Calculated properties

Compound, Symmetry, Functional, Remark, Magnetic moment [Bohr magnetons per atom]
Ta4Fe3, P6/mmm, r²SCAN+rVV10, -, 0.68
CaMg2Au, Cmcm, r2SCAN meta-GGA, -, 0.00
BiAlInAs, "I212121, no. 24", r2SCAN meta-GGA, -, 0.00
rhombohedral AlBiO3, "R3c, no. 161", rev-vdW-DF2, -, 0.00
BeZnTe2, "I-42d, no. 122", HSE06 hybrid DFT, -, 0.00
V8Ca7SrO16, "C2, no. 5", r2SCAN meta-GGA, -, 0.00
TaBaS3, "P63/mmc, no. 194", r²SCAN+rVV10, -, 0.00
L21 TiFe2Si, -, r²SCANh, -, 0.00
Sn8Tl7NaP8S32, "P1, no. 1", HSEsol, -, 0.00
Ga20La12O47Se, "P1, no. 1", HSE06 hybrid DFT, -, 0.00
GdNiGa5, P4/mmm, r2SCAN meta-GGA, -, 0.00
La3Al4, Immm, r2SCAN meta-GGA, -, 0.00
SrGeO3, "Pm-3m, no. 221", HSE06 hybrid DFT, -, 0.00
AlTi2B2, "Cmmm, no. 65", r2SCAN meta-GGA, -, 0.00
Zr3Cu4Si6, I4/mmm, r2SCAN meta-GGA, -, 0.00
Mg3BiSb, P3m1, r2SCAN meta-GGA, -, 0.00
Co3Fe2Ge, "P-3m1, no. 164", r2SCAN meta-GGA, -, 1.83
Zn7CdSe8, "F-43m, no. 216", r2SCAN meta-GGA, -, 0.00
IrPrI, "P-3m1, no. 164", r²SCAN+D4, 4f moments left out, 0.00
PtGa8Ge3Br32, C2/m, rev-vdW-DF2, -, 0.05
IrFeTi2Sb2, "R3m, no. 160", r2SCAN meta-GGA, the magnetic order is undecided, 0.16
PbFCl-type BaClF, -, r2SCAN meta-GGA, -, 0.00
Li4Ca3P4, Immm, HSE06 hybrid DFT, -, 0.00
pyrochlore Ti2Y2O7, -, HSE06 hybrid DFT, -, 0.00